Calculated properties

We ran CAM-B3LYP on Zr₂SnS₆ [#164] (-3.6% biaxial strain parallel to (0001)) and found that its calculated direct band gap is 4.935 eV.

When In₄Sn₄BiSb₃ [#8] is calculated with HSE06 hybrid DFT, the calculated band gap is 0.00 eV.

We ran SCAN on MoPt₅ [#189] (remark: doubtful: it includes the strain energy of another functional's geometry) and found that its formation energy per atom is -0.22 eV atom⁻¹.

When Pb2SnNb3O9 [Cmmm] (+1.12% shear strain between [100] and [001]) is calculated with PBEsol+DMFT, the max. long-lived d moment (PM state) is 0.191 Bohr magnetons, the max. d-shell μ_inst is 1.488 Bohr magnetons and the quasiparticle mass renormalization is 1.183.

When CaMgHg₂Zn₃S₇ [#8] is calculated with SCAN+rVV10, the calculated band gap is 1.63 eV.

When La₂Ag₃AlSn₄ [#115] is calculated with DFT (PBEsol), the V/N is 23.8 Å3/atom.

We ran HSE06+D3 on GeH₃BCl₅NSi [#11] (at p = 2 GPa) and found that its calculated band gap is 6.09 eV.

When Ga₃TiSn₂N₂ [#156] is calculated with rev-vdW-DF2, the density of states within about 0.2 eV of the Fermi energy is 0.368 states/eV per atom.

When TiSn₃S₄Te₄ [#5] (-1.5% biaxial strain parallel to (100)) is calculated with r2SCAN meta-GGA, the density of states within about 0.4 eV of the Fermi energy is 0.340 states/eV per atom, the strain energy Es is 1.472 meV atom⁻¹ and the average in-plane stress (σxx + σyy)/2 (tensile > 0) is -0.559 GPa.

We ran MACE-MPA-0 (machine-learned potential) on MnCu₂Ga [#123] (remark: not the ground state) and found that its V/N is 13.1 Å3/atom.

We ran DFT (PBEsol) on bismuth iridate (Bi₂Ir₂O₇) [#227] (+1.5% biaxial strain parallel to (111)) and found that its density of states within about 0.4 eV of the Fermi energy is 0.348 states/eV per atom, its strain energy Es is 5.499 meV atom⁻¹ and its average in-plane stress (σxx + σyy)/2 (tensile > 0) is 4.956 GPa.

When beta-oxygen (O) (-1% biaxial strain parallel to (0001)) is calculated with r2SCAN+D3(BJ) (remark: doubtful), the reciprocal of the direction-averaged inverse hole effective mass is 4.568 m_0.